| formula | space group | case | theory | remark | conduction-band effective mass [m_e] |
|---|---|---|---|---|---|
| Li2ScGaSe2Te2 | P1, no. 1 | - | PBEsol | doubtful | 0.71 |
| AuScSe2 | P3m1, no. 156 | - | HSE06 | doubtful | 0.22 |
| Co4AsP3O4 | Cm, no. 8 | - | r2SCAN | - | 0.93 |
| CaSbAsO6 | P-31m | - | AM05 | - | 0.51 |
| BaSr3SeTe3 | Amm2, no. 38 | +1% biaxial strain in the (010) plane | r2SCAN | doubtful | 0.38 |
| Ag5Se2Cl | C2/m, no. 12 | - | HSE06 | - | 0.24 |
| InSnS3 | C2/m, no. 12 | on the lattice of InGeS3 | rev-vdW-DF2 | - | 0.26 |
| InNbO4 | P2/c | +2% biaxial strain in the (001) plane, other dimensions held | r2SCAN | - | 1.11 |
| Cu3TaS3Te | R3m, no. 160 | +2% uniaxial strain along [1-100] | SCAN+rVV10 | - | 1.11 |
| CaBiO3 | R-3, no. 148 | - | r2SCAN | - | 0.47 |
| Zn2TiO4 | P4322, no. 95 | +0.75% biaxial strain in the (001) plane | r2SCAN | - | 1.68 |
| CaSn2Te3 | P-3m1, no. 164 | +2% biaxial strain in the (0001) plane | BEEF-vdW | - | 0.18 |
| SrPbF6 | R-3, no. 148 | - | PBEsol | - | 0.93 |
| orthorhombic BaSi2 | Pnma | +3.6% biaxial strain in the (100) plane | PBEsol | doubtful | 0.37 |
| NiSeO3 | Pnma | - | HSE06 | not the ground state; doubtful | 1.31 |
| BaPdO3 | P63mc | on the lattice of CaPdO3 | AM05 | - | 1.09 |